Simulation summary

| Formula | System | Theory | Remark | Initial-state indium 1s core-electron binding energy minus its mean value in the film without defects [eV] | Initial-state ΔBE(In 1s) vs. the same atom without the defect [eV] |
|---|---|---|---|---|---|
| amorphous In-Zn-O with In:Zn = 1:1 | In atom (bonded to 5 O and 1 H; to 6 O without the defect; 2.01 Å from the defect) at an O vacancy holding two H (charge +2; as one H on metal and a hydroxyl; the missing O was bonded to 2 In and 2 Zn; nearest metals Zn at 1.9 Å, In at 2.1 Å, Zn at 2.6 Å, In at 3.0 Å and In at 3.6 Å) | r²SCAN | not checked against measurements; a learned potential made the glass; without the cell's charged background, about 0.2 eV higher per unit of positive charge; with the core hole its sign may differ | 0.47 | 0.54 |
| amorphous In2O3 | In atom (bonded to 6 O; 2.92 Å from the defect) at an O vacancy holding two H (charge 0; as two H on metals; the missing O was bonded to 4 In; nearest metals In at 2.0 Å, In at 2.2 Å, In at 2.3 Å, In at 2.4 Å and In at 3.3 Å) | r²SCAN | not checked against measurements; a learned potential made the glass; with the core hole its sign may differ | 0.16 | 0.10 |
| amorphous InGaZnO4 (cooled at 270 K/ps) | In atom (bonded to 5 O; to 4 O without the defect; 3.96 Å from the defect) at an O vacancy with one H 4.6 Å away (charge +1; as H on metal; the missing O was bonded to 1 In and 3 Zn; the metals nearest to the vacant site are Zn at 1.9 Å, Zn at 2.3 Å, In at 2.6 Å, Zn at 2.9 Å and Ga at 3.2 Å) | r²SCAN | not checked against measurements; a learned potential made the glass; includes a lasting rearrangement of the glass; without the cell's charged background, about 0.2 eV higher per unit of positive charge; with the core hole its sign may differ | 0.35 | 0.14 |
| amorphous In-Ga-O with In:Ga = 1:1 | In atom (with a share of the trapped electrons; neighbours O at 2.17, 2.18, 2.18 and 2.24 Å; nearest metal Ga at 3.09 Å; 1.96 Å from the defect) at an O vacancy (charge 0; the missing O was bonded to 3 In and 1 Ga; nearest metals Ga at 1.5 Å, In at 2.0 Å, In at 2.4 Å, In at 2.5 Å and Ga at 3.5 Å) | r²SCAN | not checked against measurements; a learned potential made the glass; with the core hole its sign may differ | 0.27 | 0.20 |
| amorphous In-Zn-O with In:Zn = 2:1 | In atom (bonded to 6 O; 3.50 Å from the defect) at an O vacancy holding one H (charge -1; as H on metal; the missing O was bonded to 3 In; nearest metals In at 1.7 Å, In at 2.3 Å, In at 2.5 Å, In at 3.0 Å and In at 3.0 Å) | r²SCAN | not checked against measurements; a learned potential made the glass; the structure isn't a minimum in HSE06; it may ionize in a larger cell; metals trap two of the electrons, and in HSE06 such forms are almost never as stable as charge +1; without the cell's charged background, about 0.2 eV higher per unit of positive charge; with the core hole its sign may differ | -0.14 | -0.11 |
| amorphous In-Ga-Zn oxide (In:Ga:Zn = 3:1:2) | In atom (bonded to 6 O; 2.69 Å from the defect) at interstitial H (charge -1; as a hydroxyl; nearest metals Ga at 2.3 Å, Zn at 2.6 Å, In at 2.7 Å, Ga at 2.8 Å and In at 2.8 Å) | r²SCAN | not checked against measurements; a learned potential made the glass; it may ionize in a larger cell; metals trap two of the electrons, and in HSE06 such forms are almost never as stable as charge +1; without the cell's charged background, about 0.2 eV higher per unit of positive charge; with the core hole its sign may differ | -0.05 | 0.17 |
| amorphous In-Ga-O with In:Ga = 2:1 | In atom (bonded to 6 O; to 5 O without the defect; 3.66 Å from the defect) at an O vacancy (charge +2; the missing O was bonded to 3 In and 1 Ga; nearest metals In at 2.3 Å, Ga at 2.4 Å, In at 2.5 Å, In at 3.2 Å and Ga at 3.5 Å) | r²SCAN | not checked against measurements; a learned potential made the glass; without the cell's charged background, about 0.2 eV higher per unit of positive charge; with the core hole its sign may differ | 0.15 | 0.19 |
| amorphous In-Ga-O with In:Ga = 3:1 | In atom (bonded to 6 O; to 7 O without the defect; 2.67 Å from the defect) at an O vacancy (charge +2; the missing O was bonded to 4 In; nearest metals In at 2.5 Å, In at 2.6 Å, In at 2.7 Å, In at 2.8 Å and Ga at 2.9 Å) | r²SCAN | not checked against measurements; a learned potential made the glass; without the cell's charged background, about 0.2 eV higher per unit of positive charge; with the core hole its sign may differ | -0.17 | -0.30 |
| amorphous In-Ga-Zn-O (In:Ga:Zn = 2:3:1) | In atom (bonded to 5 O; 3.08 Å from the defect) at an O vacancy holding one H (charge -1; as H on metal; the missing O was bonded to 2 In and 2 Ga; nearest metals Ga at 1.8 Å, In at 2.4 Å, Ga at 2.5 Å, In at 3.1 Å and In at 3.3 Å) | r²SCAN | not checked against measurements; a learned potential made the glass; it may ionize in a larger cell; metals trap two of the electrons, and in HSE06 such forms are almost never as stable as charge +1; without the cell's charged background, about 0.2 eV higher per unit of positive charge; with the core hole its sign may differ | 0.44 | 0.33 |
| amorphous In-Ga-Zn-O (In:Ga:Zn = 5:1:3) | In atom (bonded to 5 O; 3.83 Å from the defect) at an O vacancy holding one H (charge -1; as H on metal; the missing O was bonded to 3 In and 1 Zn; nearest metals In at 1.6 Å, In at 2.0 Å, Zn at 2.1 Å, In at 2.7 Å and In at 3.4 Å) | r²SCAN | not checked against measurements; a learned potential made the glass; it may ionize in a larger cell; metals trap two of the electrons, and in HSE06 such forms are almost never as stable as charge +1; without the cell's charged background, about 0.2 eV higher per unit of positive charge; with the core hole its sign may differ | 0.00 | -0.09 |
| amorphous In-Ga-Zn-O (In:Ga:Zn = 5:1:6) | In atom (bonded to 6 O; 3.80 Å from the defect) at an O vacancy holding one H (charge -1; as H on metal; the missing O was bonded to 3 In and 1 Zn; nearest metals Zn at 1.7 Å, In at 1.9 Å, In at 2.7 Å, Zn at 3.1 Å and In at 3.2 Å) | r²SCAN | not checked against measurements; a learned potential made the glass; metals trap two of the electrons, and in HSE06 such forms are almost never as stable as charge +1; without the cell's charged background, about 0.2 eV higher per unit of positive charge; with the core hole its sign may differ | -0.58 | -0.14 |
| amorphous In-Zn-O with In:Zn = 1:2 | In atom (bonded to 5 O; 3.58 Å from the defect) at an O vacancy holding one H (charge -1; as H on metal; the missing O was bonded to 1 In and 3 Zn; nearest metals Zn at 1.9 Å, Zn at 2.1 Å, In at 2.3 Å, Zn at 2.4 Å and Zn at 2.8 Å) | r²SCAN | not checked against measurements; a learned potential made the glass; it may ionize in a larger cell; metals trap two of the electrons, and in HSE06 such forms are almost never as stable as charge +1; without the cell's charged background, about 0.2 eV higher per unit of positive charge; with the core hole its sign may differ | 0.51 | -0.11 |
| amorphous In-Ga-Zn-O (In:Ga:Zn = 1:2:1) | In atom (bonded to 7 O; to 6 O without the defect; 3.96 Å from the defect) at an O vacancy holding two H (charge 0; as two H on metals; the missing O was bonded to 2 Ga and 1 Zn; nearest metals Ga at 1.7 Å, Zn at 2.6 Å, Ga at 2.6 Å, Ga at 3.1 Å and Ga at 3.1 Å) | r²SCAN | not checked against measurements; a learned potential made the glass; includes a lasting rearrangement of the glass; with the core hole its sign may differ | 0.63 | 0.78 |
| amorphous In-Ga-Zn oxide (In:Ga:Zn = 10:1:1) | In atom (bonded to 6 O; 3.82 Å from the defect) at an O vacancy holding one H (charge +1; as H on metal; the missing O was bonded to 1 In, 1 Ga and 1 Zn; nearest metals Ga at 1.8 Å, Zn at 2.0 Å, In at 2.2 Å, In at 3.3 Å and In at 3.7 Å) | r²SCAN | not checked against measurements; a learned potential made the glass; the structure isn't a minimum in HSE06; without the cell's charged background, about 0.2 eV higher per unit of positive charge; with the core hole its sign may differ | 0.76 | 0.05 |
| amorphous In-Zn-O with In:Zn = 1:5 | In atom (bonded to 5 O; 2.51 Å from the defect) at interstitial H (charge +1; as a hydroxyl; nearest metals Zn at 2.3 Å, Zn at 2.4 Å, In at 2.5 Å, In at 2.7 Å and Zn at 2.9 Å) | r²SCAN | not checked against measurements; a learned potential made the glass; without the cell's charged background, about 0.2 eV higher per unit of positive charge; with the core hole its sign may differ | 0.26 | 0.05 |
| amorphous In-Ga-Zn-O (In:Ga:Zn = 2:1:3) | In atom (bonded to 5 O; to 6 O without the defect; 2.50 Å from the defect) at an O vacancy holding one H (charge +1; as H on metal; the missing O was bonded to 2 In and 2 Zn; nearest metals Zn at 1.8 Å, In at 2.0 Å, In at 2.5 Å, Zn at 2.7 Å and In at 3.5 Å) | r²SCAN | not checked against measurements; a learned potential made the glass; without the cell's charged background, about 0.2 eV higher per unit of positive charge; with the core hole its sign may differ | 0.25 | 0.36 |
| amorphous In-Ga-O with In:Ga = 1:5 | In atom (bonded to 5 O; 3.88 Å from the defect) at interstitial H (charge -1; as H on metal; nearest metals Ga at 1.5 Å, Ga at 2.6 Å, Ga at 2.7 Å, In at 2.8 Å and Ga at 3.1 Å) | r²SCAN | not checked against measurements; a learned potential made the glass; usually not the lowest form at this charge; includes a lasting rearrangement of the glass; without the cell's charged background, about 0.2 eV higher per unit of positive charge; with the core hole its sign may differ | 0.01 | 0.04 |
| amorphous In-Ga-Zn-O (In:Ga:Zn = 1:1:2) | In atom (bonded to 5 O; 2.69 Å from the defect) at interstitial H (charge +1; as a hydroxyl; nearest metals Ga at 2.5 Å, In at 2.6 Å, In at 2.7 Å, Ga at 2.9 Å and Zn at 3.0 Å) | r²SCAN | not checked against measurements; a learned potential made the glass; without the cell's charged background, about 0.2 eV higher per unit of positive charge; with the core hole its sign may differ | 0.26 | 0.10 |